compound, space group, case, method, remark, result
BaSi2, No. 191, r²SCAN geometry, r²SCAN + Boltzmann transport with a constant mean free path, "this method missed its lab check; the lattice has imaginary phonons at 295 K in one or more functionals; the bands' parts of the mean Hall coefficient nearly cancel, so unequal scattering could change even its sign; so anisotropic that a polycrystal's value can lie far from the mean", ordinary weak-field Hall coefficient at 295 K (negative if electron-like) (field along a) -0.049 ×10⁻¹⁰ m³/C; ordinary weak-field Hall coefficient at 295 K (negative if electron-like) (field along c) -1.46 ×10⁻¹⁰ m³/C; ordinary weak-field Hall coefficient at 295 K (negative if electron-like) (averaged over directions) -0.520 ×10⁻¹⁰ m³/C
Ti-doped tetragonal HfO2 (P42/nmc) with 9.38% of the cation sites substituted, -, "cell and ions relaxed to zero stress, single Hf29Ti3O64 SQS cell", r2SCAN, "the same calculation in r2SCAN+rVV10 missed its lab check; the tetragonal cell is distorted, and is tetragonal only on average", energy relative to the polar Pca21 phase 41.6 meV per formula unit
TaSi2, No. 180, 0.2 at% Ta above stoichiometry, r²SCAN + transition-state theory with r²SCAN vibrations, this method missed its lab check on diffusion in compounds; a lower path may exist, Arrhenius activation energy at 300 °C of the net-transport (not tracer) diffusivity of whole formula units (along c) 1.90 eV; log10 of the net-transport (not tracer) diffusivity of whole formula units in cm²/s at 100 °C (along c) -28.9; log10 of the net-transport (not tracer) diffusivity of whole formula units in cm²/s at 300 °C (along c) -19.9; log10 of the net-transport (not tracer) diffusivity of whole formula units in cm²/s at 400 °C (along c) -17.4; prefactor of the net-transport (not tracer) diffusivity of whole formula units (along c) 0.0007 cm²/s; activation volume of the net-transport (not tracer) diffusivity of whole formula units (along c) 0.72 atomic volumes
gaseous SeCl, -, name: selenium monochloride, ωB97M-V//ωB97X-D3(BJ), -, Se 4p share of the extra electron's orbital in the relaxed anion 90 %; Cl 3p share of the extra electron's orbital in the relaxed anion 9 %; root-mean-square radius of the extra electron's orbital in the relaxed anion 1.6 Å